First-principles data

According to DFT-PBEsol, Ir2ZrSc [P4/mmm] has a product of resistivity and electron mean free path in the ab plane of 15.54 10⁻¹⁶ Ω m² and a (ρλ)_c of 6.649 10⁻¹⁶ Ω m².
At the DFT-r2SCAN level, GaZn2AgO4 [I-42m] shows a formation enthalpy of -1.45 eV atom⁻¹.
According to MS0, cobalt (Co) [R-3m] has a net magnetization of 1.76 μB/atom. Measurements on Co (P63/mmc) find a saturation moment per atom of 1.7 μB (0 K).
At the DD-r2SCANH level, InGaY2N4 [R3m] (+2.4% uniaxial strain along [11-20]) shows a computed min. direct gap of 1.859 eV.
At the DFT-r2SCAN level, Al2Sr2Si2P3N3 [P1] (remark: doubtful) shows a direction-averaged hole mass mh (harmonic mean) of 0.685 m₀.
At the DFT-PBEsol level, Ga2BP3 [Cmc21] shows a lowest ω_opt(Γ) (< 0 if imaginary) of 94.59 cm-1, an ε∞ (isotropic average) of 10.98 and a long-wavelength index of refraction (isotropic average) of 3.313.
According to DFT-HSE06, ordered In0.25Al0.75Sb [P3m1] (+3% biaxial strain in the (11-20) plane, other dimensions held) has a computed band-gap energy of 0.91 eV.
At the DFT-PBEsol level, Co4P4SeS3 [R3] shows an ε∞ (isotropic average) of 21.45 and a long-wavelength index of refraction (isotropic average) of 4.631.
At the DFT-HSE06 level, TiZrHfBa3O9 [P3m1] (+2% biaxial strain in the (0001) plane, other dimensions held) shows a computed band-gap energy of 3.95 eV.
According to DFT (LDA), ordered Si0.4375Ge0.5625 [P3m1] (+1.6% uniaxial strain along [0001]) has a volume of 21.0 Å³/atom.
According to DFT-PBEsol, CsYSe2 [P-3m1] has a formation enthalpy of -1.72 eV atom⁻¹.
According to DFT-PBEsol, MoV2O8 [Cmm2] (-1% uniaxial strain along [100]) has a computed min. direct gap of 1.347 eV.